{"formula": "monoclinic HfO2", "sg": "P21/c", "case": "Mo on Hf's site, net spin 0 μB at charge +2 and 1 μB at charge +1", "xc": "r2SCAN", "remark": "the host also self-traps holes; such values missed their lab check", "emission width at 0 K (hole capture at charge +1) [eV]": 0.48}
{"formula": "gaseous AlH3(NHMe2)", "case": "name: (dimethylamine)trihydridoaluminium", "xc": "binary-encounter-Bethe (BEB) theory on Hartree-Fock orbitals with an ωB97M-V threshold", "remark": "not checked against measurements", "peak total electron-impact ionization cross section [Å²]": 12.2, "electron energy at the peak of the ionization cross section [eV]": 67}
{"formula": "atomic H adsorbed on hydroxylated α-Al2O3(0001), with 15.3 bridging OH per nm²", "case": "coverage of 0.73 nm⁻²", "xc": "r2SCAN+rVV10", "remark": "not checked against measurements", "adsorption energy (negative if bound) [eV]": -0.16, "adsorption energy (against half a free H2 molecule) [eV]": 2.17}
{"formula": "the aqueous equilibrium C4H15N3²⁺ ⇌ C4H14N3⁺ + H⁺", "case": "ligand, in any protonation state: diethylenetriamine", "xc": "ωB97M-V/C-PCM//B3LYP-D4 with no outer waters and a literature proton hydration energy", "remark": "the same calculation in ωB97M-V/SMD missed its lab check", "pKa at 25 °C": 3.9}